Calculated properties

clean anatase TiO2(101), Cl atom (bonded to Si, and to Ti of the surface; one of 2 alike) of intact adsorbed SiHCl3, adsorbate coverage of 0.86 per nm² by r2SCAN ΔSCF on r2SCAN+rVV10 geometries (remark: not checked against measurements; at best metastable, as a reacted form is lower) → Cl 2p3/2 XPS chemical shift referenced to the Cl atom bonded to Si in the free SiHCl3 molecule -0.59 eV, initial-state contribution to the chlorine 2p3/2 chemical shift from chlorine bonded to silicon in SiHCl3 vapour 0.76 eV, final-state contribution to the Cl 2p3/2 core-level shift relative to Cl bonded to Si in gas-phase SiHCl3 -1.35 eV
MgO in Fm-3m, Sc on Mg's site next to a vacancy of Mg, charge +2, spin 3/2, about C2v symmetry, nucleus: Sc with 6 O at 2.05 to 2.17 Å, part of the defect, 3.57 Å from the atom with the most spin by HSE06 (remark: transition-metal guests' couplings missed their lab check) → weakest principal component of the scandium-45 hyperfine interaction 0.15 MHz, principal ⁴⁵Sc hyperfine coupling constant (second largest in magnitude) -0.29 MHz, principal ⁴⁵Sc hyperfine coupling constant (largest in magnitude) -0.39 MHz, core-polarization contribution to the ⁴⁵Sc isotropic hyperfine coupling constant 0.08 MHz
a shorted capacitor of polar (Pca21) Hf0.5Zr0.5O2 (001) between W(110) electrodes, 8 cation planes thick, ordered alloy, bcc W strained to fit the film, abrupt single-domain model, polarization counted from cubic fluorite, with V in place of all the outermost cations and 1/2 O added for each outermost cation at its top interface, polarized away from the top interface, at the interface that the polarization points away from by r2SCAN+rVV10 (remark: not checked against measurements; the film reconstructed here) → areal number density of film O to electrode W contacts 30.3 per nm², minimum O(film)–W(electrode) interatomic distance d_min 2.01 Å, mean interfacial bond length between film O and electrode W 2.14 Å, areal number density of film V to electrode W contacts 22.7 per nm², shortest distance from a film vanadium atom to an electrode tungsten atom 2.57 Å, average V(film)–W(electrode) contact distance 3.19 Å
interstitial O near the interface of amorphous Al2O3 on bixbyite In2O3(001), 0.4 Å into the amorphous Al2O3 from interface 2, bonded to 2 Al + 1 In at charge +2, bonded to 4 Al at charge -2, Fermi level at the VBM of bixbyite In2O3, against O2 molecules by r²SCAN (remark: one site in one model; its depth differs with its charge; not checked against measurements) → defect formation energy E_f for q = -2 4.34 eV